r²SCAN+rVV10 run on a Si dangling bond (backed by one Ge, one O and one Si) near the interface of HfO2/SiO2 on Si0.75Ge0.25(001) strained to Si, 0.6 Å into the Si0.75Ge0.25 from interface 1, the upper (001) face of Si0.75Ge0.25 against SiO2, total charge 0, reaction: Si• + H2O → Si-OH + H (remark: one path at one site in one model; the released atom ends up bonded, not free; an end point may not be fully relaxed; the path dips below its start; the products have a lower arrangement; not checked against measurements) finished: energy of the final state relative to the initial state = -0.25 eV
HSE06 ΔSCF on r²SCAN+rVV10 geometries run on diamond(111) face saturated with one H per topmost C atom, Hf atom (in C6H18HfN3; bonded to 3 N, and to C of the surface) of the adsorbed product of the step C-H* + Hf(NMe2)4 → C-Hf(NMe2)3* + HNMe2, adsorbed at a surface density of 1.14 × 10¹⁴ per cm² (remark: not checked against measurements; the product may have lower forms; less sure, as electrons probably drifted into a level that the hole pulls down; less sure for a transition metal in a compound) finished: Hf 4f7/2 CLS (reference: Hf bonded to 4 N in gas-phase TDMAHf) = -0.23 eV
r2SCAN run on MgZnO2 (Pmc21) with Ge on 6.25% of the Mg sites (1.3×10²¹ cm⁻³), ordered alloy, periodic array of neutral dopants, at the undoped r2SCAN lattice (remark: not checked against measurements) finished: mean linear strain ε_lin if the fixed-cell constraint were released = 0.210 %, strain along the a axis on full cell relaxation = -0.177 %, b-axis strain for a fully relaxed cell = -0.238 %, relative change in lattice parameter c on relaxing the cell = 1.045 %, solute lattice expansion coefficient (linear strain per solute number density) = 1.59 Å³, calculated Eg(strained) − Eg(unstrained) for the dopant-induced lattice strain alone = -0.035 eV
LAK on r²SCAN geometries run on non-crystalline In–Ga–Zn oxide with [In]:[Ga]:[Zn] = 1:1:2, O atom (bonded to 1 In, 1 Ga and 1 Zn; 3.72 Å from the defect) at interstitial H (charge +1; as a hydroxyl; nearest metals Zn at 2.4 Å, Zn at 2.4 Å, Zn at 2.5 Å, In at 2.7 Å and Zn at 2.8 Å) (remark: such values missed their lab check; a learned potential made the glass; includes a lasting rearrangement of the glass) finished: ¹⁷O quadrupole coupling constant (C_Q) = 4.42 MHz
LAK on r²SCAN geometries run on amorphous In-Ga-Zn oxide (In:Ga:Zn = 3:1:2), O atom (bonded to 4 In; 3.91 Å from the defect) at interstitial H (charge -1; as H on metal; nearest metals In at 1.9 Å, In at 2.0 Å, Zn at 2.3 Å, Zn at 2.8 Å and In at 3.2 Å) (remark: such values missed their lab check; a learned potential made the glass; usually not the lowest form at this charge) finished: ¹⁷O quadrupole coupling constant (C_Q) = 4.09 MHz
r²SCAN+rVV10 on r²SCAN geometries run on an extra Y atom in amorphous TiO2, charge +3, mean over cells (remark: not checked against measurements; a learned potential made the glass; a lower path may be missing) finished: activation barrier for moving 10 Å from the ground-state site = 3.25 eV
RPBE//r²SCAN+rVV10 run on (10-14) NiCl2 with one additional NiCl2 unit, reaction NiI* + Cl* + HI(g) → NiI2* + HCl(g) at the added Ni atom (originally bonded to 4 Cl), 1.44 nm² slab cell (remark: not checked against measurements; a lower magnetic state may exist; its electronic state is in doubt) finished: ligand-uptake reaction energy = -0.09 eV
LAK on r²SCAN geometries run on a-InGaO (In:Ga = 2:1), O atom (bonded to 3 In; 2.86 Å from the defect) at an O vacancy holding one H (charge +1; as H on metal; the missing O was bonded to 1 In and 2 Ga; nearest metals In at 1.6 Å, Ga at 1.9 Å, Ga at 3.2 Å, In at 3.2 Å and Ga at 3.3 Å) (remark: such values missed their lab check; a learned potential made the glass; includes a lasting rearrangement of the glass) finished: ¹⁷O quadrupole coupling constant (C_Q) = 4.22 MHz